Simulation summary

r2SCAN gives TiPd₃Au₄ in Immm a ρλ product along the least favorable axis of 32.4 ×10⁻¹⁶ Ω m².
r2SCAN+rVV10 predicts that BaRhBiSb in Cmcm has a ρλ product along the least favorable axis of 50.6 ×10⁻¹⁶ Ω m².
r2SCAN predicts that Sc₃CoGa₅ in P6̄2m has a ρλ product along the least favorable axis of 23.3 ×10⁻¹⁶ Ω m².
r2SCAN gives Ag₅Zn in Cm a ρλ product along the least favorable axis of 10.9 ×10⁻¹⁶ Ω m².